Calculated properties

Task: estimate the revPBE result for FeNiO₂ in C2/m, no. 12.
Answer: enthalpy of formation -0.76 eV/atom

Task: estimate the PBEsol result for Ni4SiGe in P-6m2.
Answer: enthalpy of formation -0.46 eV/atom

Q: What does MACE-MPA-0 (machine-learned potential) give for Ga2NP in P-4m2?
A: The enthalpy of formation is -0.23 eV/atom.

Task: estimate the PBEsol result for Hg₄SeSnTe₄ in R3m, no. 160.
Answer: enthalpy of formation -0.12 eV/atom

Task: estimate the PBE result for As₆Cd₂Ni₃Si₃ in I4̄3m, no. 217.
Answer: enthalpy of formation 0.02 eV/atom

Q: What does rev-vdW-DF2 give for PbZnSe2 in Cm?
A: The enthalpy of formation is -0.43 eV/atom.

Task: estimate the LDA result for CrF₆Hf in Fm3̄m, no. 225 (remark: doubtful: it includes the strain energy of another functional's geometry).
Answer: enthalpy of formation -3.34 eV/atom

Q: What does PBE give for In3AlAs4 in Amm2?
A: The enthalpy of formation is -0.28 eV/atom.